bare Nb(110) substrate, ordered monolayer of the carboxylic acid C11H5F17O2 (R-COOH → RCOO* + ½ H2, R = 1H,1H,2H,2H-perfluorodecyl), 3.26 molecules per nm², 1 per cell by optB88-vdW on rev-vdW-DF2 geometries (remark: not checked against measurements; a carboxylate has bent over, and binds through its carbon too) -> grafting energy per molecule from the vapour onto the ungrafted surface (favourable when negative) -4.52 eV
OH-terminated amorphous HfO$_2$ (6.7 OH/nm²), reaction O-H* + Ta(NtBu)(NEt2)3 → O-Ta(NtBu)(NEt2)2* + HNEt2 (first ligand exchange), 1.19 nm² cell by rev-vdW-DF2//r²SCAN+rVV10 (remark: not checked against measurements; one patch of a glass that a learned potential made; other bonds change too) -> E$_{rxn}$ (separated products vs. separated reactants) -1.60 eV, reaction energy ΔE, separated reactants → adsorbed products (before desorption) -2.12 eV, energy needed to release the adsorbed product into the gas phase 0.53 eV
non-crystalline Ga-Zn oxide of metal composition Ga:Zn = 1:2, Zn atom (bonded to 5 O; 3.35 Å from the defect) at interstitial H (charge -1; as H on metal; nearest metals Zn at 1.6 Å, Zn at 2.0 Å, Zn at 2.4 Å, Ga at 2.5 Å and Ga at 2.9 Å) by HSE06 on r²SCAN geometries (remark: such values missed their lab check; a learned potential made the glass; usually not the lowest form at this charge; includes a lasting rearrangement of the glass) -> nuclear quadrupole coupling constant C_Q of ⁶⁷Zn -10.3 MHz
polar orthorhombic HfO$_2$ (space group 29) with cation-site Mg at 6.25% and compensating O vacancies on 3.12% of the O sublattice, (001) film at -2% biaxial strain, one quasi-random Hf30Mg2O62 cell, uniform polarization reversal with oxygen crossing the cation planes, through Pbcm by DFT (LDA) (remark: not checked against measurements) -> switching barrier E$_b$ 144.7 meV per formula unit, ΔE between final and initial polarization states, E$_{final}$ − E$_{initial}$, with dopants kept on their original sites 18.2 meV per formula unit, P$_s$ along c (ΔP/2) 70.2 μC/cm2
cubic zinc sulfide, Mg–vacancy defect pair ($\mathrm{Mg_{Zn}}$–$\mathrm{Vac_{Zn}}$), in the lowest form on its migration path by DFT-HSE06 (remark: a rival form or path lies close; not checked against measurements) -> charge-state -2 relaxation volume, Fermi level pinned to the valence band edge -2.2 Å³, Ω$_{rel}$ for q = -2 with E$_F$ at the conduction-band minimum -22.4 Å³
Be and Si co-doped wurtzite GaN (16.7% and 16.7% of cation sites, respectively), stress-free, one quasi-random Ga32Be8Si8N48 cell, uniform polarization reversal through the layered hexagonal structure by r²SCAN+rVV10 (remark: not checked against measurements) -> switching barrier E$_b$ 489.7 meV per formula unit, ΔE between final and initial polarization states, E$_{final}$ − E$_{initial}$, with dopants kept on their original sites 0.9 meV per formula unit, P$_s$ along c (ΔP/2) 142.4 μC/cm2
AlH$_3$Cl* dissociating to AlH$_3$* + Cl* on Al/Cu-terminated η2-CuAl(001) (b < c < a) by r²SCAN+rVV10//rev-vdW-DF2 (remark: the same calculation in rev-vdW-DF2 missed its lab check; an earlier saddle may be higher) -> forward activation barrier from the adsorbed reactant 0.44 eV
surface dissociation step Hf(NH$_2$)F$_4$* + * → Hf(NH$_2$)F$_3$* + F* on Hf/N-terminated HfN(100) by RPBE//rev-vdW-DF2 -> forward activation barrier from the adsorbed reactant 1.35 eV